First-principles data

* Co(CO)3(NO) adsorbed on α-cristobalite SiO2(101) with 2.4 OSiMe3 and 2.4 OH per nm², coverage 0.61 per nm², intact: ωB97M-V//r2SCAN+rVV10 (remark: not checked against measurements; one of several forms of this termination) adsorption energy, negative when adsorption is favourable -0.57 eV
* Si2Cl6 adsorbed on Si-terminated CoSi2(111) precovered with 2.7 Co per nm², 1.12 nm² cell: optB88-vdW//rev-vdW-DF2 (remark: the same calculation in rev-vdW-DF2 missed its lab check on clean surfaces; it binds differently on the clean surface) coverage-induced change in adsorption energy from the clean surface (positive if weaker) -0.49 eV
* ruthenium monosilicide in Pm-3m, point defect Ti$_{\mathrm{Si}}$: RPBE + defect scattering theory (remark: not checked against measurements) Δρ$_{0}$/c in the dilute limit 8.82 μΩ cm per at.%
* freestanding (001)-oriented tetragonal ZrO$_{2}$ (P42/nmc) thin film with a thickness of 4 cation layers, Miller indices referred to a 3.6 × 3.6 × 5.2 Å cell, clean surface: r2SCAN+rVV10 (remark: not checked against measurements; the k-mesh can miss a band edge) IP (average of both sides) 7.59 eV, average electron affinity (EA) of the top and bottom surfaces 3.66 eV, calculated E$_{gap}$ (counting any surface states) 3.94 eV
* polar orthorhombic (Pca21) ZrO2 with La on 6.25% of the cation sites, Ce on 3.12% of the cation sites and compensating vacancies on 1.56% of the O sites, stress-free, one quasi-random Zr29La2CeO63 cell, single domain, axis 1 the long one and 3 along the polarization as counted from fluorite: DFT (LDA) (remark: not checked against measurements) piezoelectric modulus e$_{33}$ -1.71 C/m2, piezoelectric modulus e$_{31}$ -0.51 C/m2, piezoelectric modulus e$_{32}$ -1.56 C/m2, piezoelectric modulus e$_{15}$ -0.05 C/m2, piezoelectric modulus e$_{24}$ 0.82 C/m2
* AlH(CF3COCHCOCF3) adsorbate on the (0001) facet of Ru, hfac: hexafluoroacetylacetonate: rev-vdW-DF2 shortest adsorbate-to-substrate Al–Ru bond distance 2.45 Å, shortest adsorbate-to-substrate H–Ru bond distance 1.76 Å, shortest adsorbate-to-substrate C–Ru bond distance 2.17 Å, shortest adsorbate-to-substrate O–Ru bond distance 2.17 Å, r(Al–H) within the adsorbate 1.80 Å, length of the longest Al-O bond within the adsorbed species 1.81 Å
* gas-phase dissociative electron attachment e⁻ + AlCp → Al⁻ + Cp: B2GP-PLYP-D3(BJ)//ωB97X-D3(BJ) (remark: not checked against measurements) thermochemical reaction threshold ΔE(0 K) 3.71 eV
* beta-trisilicon tetranitride, B$_{\mathrm{Si}}$–V$_{\mathrm{N}}$ complex, charge -1, spin 1/2, on the N site with 3 Si at a mean 1.73 Å, about Cs symmetry, nucleus: N with 3 Si at 1.70 to 1.83 Å, 1.83 Å from the atom with the most spin: hybrid DFT (HSE06) (remark: this charge is never the stable one) smallest-magnitude principal value of the ¹⁴N hyperfine tensor 54.3 MHz, principal component of A(¹⁴N) with the second-largest magnitude 54.7 MHz, largest-magnitude principal component of the nitrogen-14 hyperfine interaction 64.2 MHz, core polarisation term of the ¹⁴N isotropic HFCC -2.18 MHz
* the gas-phase dissociative ionization e⁻ + BCl3(PH3) → BCl2(PH3)⁺ + Cl + 2 e⁻: r2SCAN-D4//ωB97X-D3(BJ) (remark: not checked against measurements) thermochemical reaction threshold ΔE(0 K) 10.57 eV
* zinc-blende SiGe, point defect Se$_{\mathrm{Si}}$, alloy with ordered site occupancy, spin-only moment 1 μ_B at charge state +1, 0 μ_B at charge state 0: DD-r2SCAN + one-dimensional multiphonon theory with HSE06 coupling (remark: from an extrapolated curve; other routes probably dominate; such values missed their lab check badly, and real capture can be far faster) σ$_{n}$ (direct multiphonon, 300 K, q = +1) 9.6e-21 cm²
* amorphous Al$_{2}$O$_{3}$ with 7.2 OH/nm², reaction Mo(CO)6 → Mo(CO)5* + CO at a full inhibitor layer of methanesulfonic acid (bound by MeSO3H + OH* → CH3SO3* + H2O; 3.6 per nm²), 1.11 nm² supercell: ωB97M-V//r2SCAN+rVV10 (remark: not checked against measurements; one patch of a glass that a learned potential made; the slab has a lower form) E(adsorbed products) − E(separated reactants) 1.50 eV, reaction energy from the separated reactants to the separated products 1.63 eV
* elementary step IrF* → Ir* + F* on Ir(111) in the presence of 7.8 preadsorbed O* per nm², surface cell area 1.03 nm²: RPBE//rev-vdW-DF2 (remark: this method puts whole depositions too far uphill) reaction energy with each species adsorbed separately 0.16 eV
* HCHO_ads → HCO_ads + H_ads on silicon-terminated TiSi$_{2}$(111) with the C54 structure: optB88-vdW//rev-vdW-DF2 (remark: not checked against measurements) reaction energy with each species adsorbed separately 0.24 eV
* clean (111) surface of platinum, reaction Ru(tmm)(CO)3 → C7H5O3Ru* + H* (by C-H scission; Ru(tmm)(CO)3 = tricarbonyl(trimethylenemethane)ruthenium), 1.07 nm² supercell: r2SCAN+rVV10 (remark: its electronic state is in doubt) d$_{TS}$(C–H) of the bond cleaved in the reaction 1.53 Å, lower limit of the transition-state imaginary frequency 747 cm-1
* diamond cubic Si in Fd-3m, Mo on Si's site, neutral, 2 unpaired electrons: DFT-PBEsol (remark: from a small supercell, whose images affect the defect strongly) d(Mo–Si) for the 4 closest Si atoms 2.42 Å, Mo–Si bond-stretching force constant (4 nearest Si neighbours) 9.3 eV/Å²
* bare (100) face of TiN, reaction [C4H9S]* + W(CO)6 → [C4H9S]W(CO)5* + CO at a full inhibitor layer of butanethiol (bound by BuSH → C4H9S* + ½ H2; 5.6 per nm²), less one molecule per cell,, in-plane cell area 1.78 nm², pressure of the gas 10 Pa: transition-state theory on rev-vdW-DF2//r2SCAN+rVV10 (remark: not checked against measurements; a higher saddle may lie on the way; an unconfirmed saddle; the reference layer relaxed to a lower form; with estimated vibrations) log10 of the reactive sticking coefficient at 250 °C -33.7